{"formula": "Au2 Bi2 Sn1", "sg": "P1̄, triclinic", "case": "Hg-for-Au substitution (7-fold site), 1 in every 12 substituted", "xc": "DFT-PBEsol", "a-axis lattice constant [Å]": 4.115, "unit cell dimension b [Å]": 5.936, "length of lattice vector c [Å]": 10.57, "mean distance between the dopant and its 7 nearest neighbours [Å]": 3.076, "relative variation of the volume per atom [%]": -1.171}
{"formula": "Bi1 N1 O1 Th2", "sg": "I4̄m2, tetragonal", "case": "S-for-N substitution, 1 in every 5 substituted", "xc": "DFT-r2SCAN", "a-axis lattice constant [Å]": 4.131, "length of lattice vector c [Å]": 13.10, "mean distance between the dopant and its 4 nearest neighbours [Å]": 2.688, "relative variation of the volume per atom [%]": 2.883}
{"formula": "Al1 C4 Nb2 Ti1 (010) surface", "sg": "C2/m, monoclinic", "case": "6.2 Å thick", "xc": "DFT-r2SCAN", "electronic DOS in a window of about ±0.2 eV centered on the Fermi energy [states/eV per atom]": 0.327}
{"formula": "Al3 Ga1 In2 Sb6", "sg": "P1, triclinic", "case": "neutral Sb monovacancy (site 1 of 3), 36 atoms/cell", "xc": "DFT-HSE06", "calculated widest band gap in the vicinity of the Fermi level [eV]": 0.433, "calculated energy gap between occupied and unoccupied states [eV]": 0.000}
{"formula": "Cu4 Ge1 Mg2 S4 Se4 Si1", "sg": "Amm2, orthorhombic", "xc": "DFT-HSE06", "formation energy [eV per atom]": -0.7}
{"formula": "Nb1 Ni2 Si2 Ta1", "sg": "Pmn2₁, orthorhombic", "xc": "TM", "remark": "doubtful: it includes the strain energy of another functional's geometry", "formation energy [eV per atom]": -0.8}
{"formula": "Ag1 Br1 Cl3 Cs2 Li1", "sg": "Pmm2, orthorhombic", "xc": "DFT-HSE06", "median energy of optical transitions [eV]": 10.82}
{"formula": "Cs6 O1 Te2", "sg": "Fm3̄m, cubic", "case": "As-for-Te substitution, 25% As-doped", "xc": "DFT (LDA)", "remark": "doubtful: differences from other cells or methods may come from unequal k-meshes, smearings or other settings", "maximum local spin moment [μ_B]": 0.333}